Simulation summary

non-crystalline In–Ga–Zn oxide with [In]:[Ga]:[Zn] = 2:1:2, O atom (bonded to 1 In, 1 Ga and 1 Zn; 3.72 Å from the defect) at interstitial H (charge +1; as a hydroxyl; nearest metals In at 2.5 Å, Zn at 2.7 Å, In at 2.8 Å, Ga at 2.9 Å and In at 3.1 Å) by HSE06 on r2SCAN geometries (remark: such values missed their lab check; a learned potential made the glass) => quadrupole coupling C_Q of ¹⁷O 4.40 MHz
amorphous InGaZnO$_{4}$ with a low mass density of 5.24 g cm⁻³, O atom (bonded to 2 In and 1 Ga; 3.05 Å from the defect) at an O vacancy (charge +2; the missing O was bonded to 2 In and 2 Zn; nearest metals Zn at 2.3 Å, In at 2.5 Å, Zn at 3.1 Å, Ga at 3.3 Å and In at 3.3 Å) by LAK on r2SCAN geometries (remark: such values missed their lab check; a learned potential made the glass) => quadrupole coupling C_Q of ¹⁷O 4.97 MHz
amorphous In-Ga-Zn oxide (In:Ga:Zn = 4:2:3), O atom (bonded to 1 In, 2 Ga and 1 Zn; 2.92 Å from the defect) at an O vacancy holding two H (charge 0; as two H on metals; the missing O was bonded to 3 In; nearest metals In at 2.0 Å, In at 2.2 Å, In at 2.3 Å, Ga at 3.0 Å and Zn at 3.1 Å) by r2SCAN (remark: such values missed their lab check; a learned potential made the glass) => quadrupole coupling C_Q of ¹⁷O 2.02 MHz, field-gradient asymmetry η 0.80
amorphous In-Ga-Zn oxide (In:Ga:Zn = 2:3:1), O atom (bonded to 3 In and 1 Ga; 3.78 Å from the defect) at interstitial H (charge -1; as H on metal; nearest metals In at 1.8 Å, In at 2.1 Å, Ga at 2.9 Å, In at 3.0 Å and Ga at 3.4 Å) by HSE06 on r2SCAN geometries (remark: such values missed their lab check; a learned potential made the glass; usually not the lowest form at this charge) => quadrupole coupling C_Q of ¹⁷O -2.46 MHz
non-crystalline In–Ga–Zn oxide with [In]:[Ga]:[Zn] = 2:1:1, O atom (bonded to 2 In and 2 Zn; 3.79 Å from the defect) at an O vacancy holding one H (charge -1; as H on metal; the missing O was bonded to 2 In and 1 Ga; nearest metals Ga at 1.5 Å, In at 1.7 Å, In at 2.3 Å, Ga at 3.8 Å and In at 3.9 Å) by r2SCAN (remark: such values missed their lab check; a learned potential made the glass; metals trap two of the electrons, and in HSE06 such forms are almost never as stable as charge +1) => quadrupole coupling C_Q of ¹⁷O 4.31 MHz, field-gradient asymmetry η 0.36
non-crystalline In–Ga–Zn oxide with [In]:[Ga]:[Zn] = 3:1:2, O atom (bonded to 2 In, 1 Ga and 1 Zn; to 1 In, 1 Ga and 2 Zn without the defect; 3.08 Å from the defect) at an O vacancy (charge +2; the missing O was bonded to 2 In and 1 Ga; nearest metals In at 2.2 Å, In at 2.5 Å, Ga at 3.0 Å, Ga at 3.1 Å and In at 3.3 Å) by r2SCAN (remark: such values missed their lab check; a learned potential made the glass; includes a lasting rearrangement of the glass) => quadrupole coupling C_Q of ¹⁷O -1.71 MHz, field-gradient asymmetry η 0.68
non-crystalline In–Ga–Zn oxide with [In]:[Ga]:[Zn] = 1:3:6, O atom (bonded to 2 Ga and 1 Zn at 1.86 to 2.05 Å), defect-free, melt-quenched sample 3 by LAK on r2SCAN geometries (remark: such values missed their lab check; a learned potential made the glass) => quadrupole coupling C_Q of ¹⁷O -4.69 MHz
a-GaZnO (Ga:Zn = 2:1), O atom (bonded to 3 Ga at 1.80 to 2.17 Å), defect-free, melt-quenched sample 1 by LAK on r2SCAN geometries (remark: such values missed their lab check; a learned potential made the glass) => quadrupole coupling C_Q of ¹⁷O 5.02 MHz
amorphous In-Zn oxide (In:Zn = 1:1), O atom (bonded to 2 In and 2 Zn; 3.82 Å from the defect) at interstitial H (charge +1; as a hydroxyl; nearest metals Zn at 2.5 Å, Zn at 2.6 Å, Zn at 2.6 Å, Zn at 2.7 Å and Zn at 2.7 Å) by r2SCAN (remark: such values missed their lab check; a learned potential made the glass; the structure isn't a minimum in HSE06; includes a lasting rearrangement of the glass) => quadrupole coupling C_Q of ¹⁷O -1.95 MHz, field-gradient asymmetry η 0.81
a-InGaO (In:Ga = 3:1), O atom (bonded to 4 In; 2.39 Å from the defect) at interstitial H (charge -1; as H on metal; nearest metals Ga at 1.7 Å, In at 1.7 Å, Ga at 2.6 Å, In at 2.9 Å and In at 3.4 Å) by HSE06 on r2SCAN geometries (remark: such values missed their lab check; a learned potential made the glass; usually not the lowest form at this charge; includes a lasting rearrangement of the glass) => quadrupole coupling C_Q of ¹⁷O -2.19 MHz
non-crystalline In–Ga–Zn oxide with [In]:[Ga]:[Zn] = 5:1:6, O atom (bonded to 2 In and 2 Zn; 3.01 Å from the defect) at interstitial H (charge -1; as a hydroxyl; nearest metals In at 2.2 Å, Zn at 2.4 Å, Zn at 2.5 Å, In at 2.5 Å and In at 2.9 Å) by r2SCAN (remark: such values missed their lab check; a learned potential made the glass; metals trap two of the electrons, and in HSE06 such forms are almost never as stable as charge +1; includes a lasting rearrangement of the glass) => quadrupole coupling C_Q of ¹⁷O 2.06 MHz, field-gradient asymmetry η 0.24
amorphous Ga2O3, O atom (bonded to 3 Ga at 1.81 to 1.91 Å), defect-free, quenched sample 1 by r2SCAN (remark: such values missed their lab check; a learned potential made the glass) => quadrupole coupling C_Q of ¹⁷O 5.69 MHz, field-gradient asymmetry η 0.58